PBEsol ΔSCF on r2SCAN+rVV10 geometries gives an N atom (in C3H8N; bonded to 2 C, and to Si of the surface) of the adsorbed product of the step Hf(NEtMe)4 → Hf(NEtMe)3* + NEtMe* on bare β-Si3N4(0001) (coverage 0.67 per nm²) (remark: not checked against measurements; the surface is metastable, as it has a lower form; the product may have lower forms) a binding-energy offset of the N 1s photoemission line from that of N bonded to one Hf and 2 C in Hf(NMeEt)4 gas of 0.65 eV.
r2SCAN ΔSCF on r2SCAN+rVV10 geometries gives an N atom (in C2H8NOSi; bonded to 2 C and Si) of the adsorbed product of the step O-SiH(NMe2)2* + H2O → O-SiH(NMe2)(OH)* + HNMe2 (earlier: SiH(NMe2)3 binds at O-H and loses NMe2 as HNMe2) on a-SiO2 (4.1 OH/nm²) (coverage 0.69 × 10¹⁴ cm⁻²) (remark: not checked against measurements; one small patch, and a learned potential made the glass; the surface is metastable, as it has a lower form; the product may have lower forms) an EB(N 1s) − EB(N 1s, N bonded to 2 C and Si in gas-phase SiH(NMe2)3) of 0.42 eV, an initial-state contribution to the N 1s core-level shift relative to N bonded to 2 C and Si in gas-phase SiH(NMe2)3 of 0.81 eV and a final-state (screening) part of the N 1s shift (relative to N bonded to 2 C and Si in gaseous SiH(NMe2)3) of -0.39 eV.